First-principles data

compound; space group; case; theory; remark; result
germanium; -; In(Ge)-In(Ge) associate, N↑ − N↓ equivalent to 0 μB at q = 0 and 1 μB at q = -1; r²SCAN; the pair isn't bound at some charges; "mass-weighted displacement ΔQ between the charge states (0/-1) 1.82 amu^½ Å; largest displacement of an atom between the charge states (0/-1) 0.07 Å"
parallel bilayer of CdI2-type ZnBr2 on HfSe2 sliding from AbC AbC to AbC BcA stacking; -; stacking listed bottom to top, anions in uppercase, layers strained to a common in-plane lattice constant; r²SCAN+rVV10; "not checked against measurements; rough, as the fitted sliding curve is poor; the shear stress is rough"; peak interlayer shear stress (out of AbC AbC stacking) 292 MPa
TS(RhCl(PF3) + CH3OH → RhH(CH3O)Cl(PF3), gas-phase oxidative addition); -; singlet pathway; ωB97X-D3(BJ); -; "O-H distance (breaking bond) 1.46 Å; O-H Mayer bond order (breaking bond) 0.28; Rh-O distance (forming bond) 2.02 Å; Rh-O Mayer bond order (forming bond) 0.55; Rh-H distance (forming bond) 1.55 Å; Rh-H Mayer bond order (forming bond) 0.68"
HZO; Pc; Ga(Hf)-H(i) associate, polar orthorhombic phase, Hf and Zr in alternate (001) planes, charge +1, spin 1/2, about C1 symmetry, nucleus: O with 1 Hf at 2.02 Å, 1 Zr at 2.14 Å and 1 O at 2.27 Å, with the most spin; HSE; a lower, rearranged state exists; "isotropic ¹⁷O hyperfine coupling a -44.9 MHz; axial ¹⁷O hyperfine coupling b (A∥ = a + 2b) -92.2 MHz; quadrupole coupling eQVzz/h of ¹⁷O -9.92 MHz; field-gradient asymmetry η 0.28; net spin on the atom (in its Voronoi cell) 0.582 electrons; net s spin on the atom (in its PAW sphere) 0.010 electrons"
amorphous Ga-Zn oxide (Ga:Zn = 5:1); -; "O atom (bonded to 2 Ga and 1 Zn; 3.21 Å from the defect) at interstitial H (charge -1; as H on metal; nearest metals Ga at 1.7 Å, Ga at 1.8 Å, Ga at 2.8 Å, Ga at 3.0 Å and Ga at 3.6 Å)"; HSE06 on r²SCAN geometries; "such values missed their lab check; a learned potential made the glass; usually not the lowest form at this charge; includes a lasting rearrangement of the glass"; quadrupole coupling C_Q of ¹⁷O 6.43 MHz
H-decorated C_Si near the interface of SiO2 on 4H-SiC(11-20); -; Δz = 0.9 Å into 4H-SiC from interface 1; HSE; "one site in one model; shallow levels aren't counted"; "stable charge with the Fermi level at the VBM of 4H-SiC 1 e; stable charge with the Fermi level at the CBM of 4H-SiC -1 e"
amorphous 1:1:2 indium-gallium-zinc oxide; -; hydroxyl's H at an O vacancy holding two H (charge +2); r²SCAN; "such values missed their lab check, which had only other elements; a learned potential made the glass; some sites include a lasting rearrangement of the glass"; "size of the quadrupole coupling C_Q of ²H (mean over 8 sites) 0.258 MHz; size of the quadrupole coupling C_Q of ²H (lowest of 8 sites) 0.202 MHz; size of the quadrupole coupling C_Q of ²H (highest of 8 sites) 0.306 MHz; scatter (1σ) of the size of the quadrupole coupling C_Q of ²H (over 8 sites) 0.042 MHz"
wurtzite AlN; P63mc; Ca on Al's site next to Li on Al's site, in its lowest form at each charge; HSE; not checked against measurements; "lowest principal value of the elastic dipole (positive if it expands the crystal) (charge -2, Fermi level at the valence band top) 1.4 eV; middle principal value of the elastic dipole (positive if it expands the crystal) (charge -2, Fermi level at the valence band top) 31.2 eV; highest principal value of the elastic dipole (positive if it expands the crystal) (charge -2, Fermi level at the valence band top) 31.8 eV"
gallium(III) phosphide; -; point defect Cu(Ga), charge 0, spin 1, about C3v symmetry, nucleus: P with 4 Ga at 2.36 to 2.37 Å, 5.98 Å from the atom with the most spin, mean of 3 alike; HSE; "sensitive to the k-mesh; the isotropic part lacks core polarization"; "principal ³¹P hyperfine value (smallest in size) 1.78 MHz; principal ³¹P hyperfine value (middle in size) 1.98 MHz; principal ³¹P hyperfine value (largest in size) 14.9 MHz"
4H-silicon carbide; -; Si(C)-Ti(Si) associate, 4H polytype, charge +1, spin 1/2, on the quasi-cubic site of C and the quasi-cubic site of Si, about C3v symmetry, nucleus: C with 4 Si at 1.88 to 1.89 Å, 3.31 Å from the atom with the most spin, mean of 3 alike; r²SCAN on HSE06 geometries; -; net spin on the atom (in its Voronoi cell) 0.028 electrons
TiN; Fm-3m; ordered alloy with F on 1 of 8 N sites, neutral Ti8N7F cell of symmetry Fm-3m, in tension along [100], other stresses relaxed; RPBE; "not checked against measurements; earlier instabilities weren't tested; the pure host has one before its peak"; "ideal tensile strength (first peak of the true stress) 21.3 GPa; engineering tensile strain at the peak stress 12.5 %; change in the ideal tensile strength from the pure host's -19.4 %"
aqueous [Zr(C4H5NO4)(OH)2(H2O)2]; -; "pentagonal bipyramidal, singlet, ligand bound by 1 amine N and 2 carboxyl O; ligand, in any protonation state: iminodiacetate"; ωB97M-V/SMD//B3LYP-D4 with no outer waters; -; "lowest Wiberg bond order from Zr to the ligand's carboxyl O 0.45; highest Wiberg bond order from Zr to the ligand's carboxyl O 0.48; Wiberg bond order from Zr to the ligand's amine N 0.34; lowest Wiberg bond order from Zr to hydroxide 0.79; highest Wiberg bond order from Zr to hydroxide 0.92; lowest Wiberg bond order from Zr to water 0.28"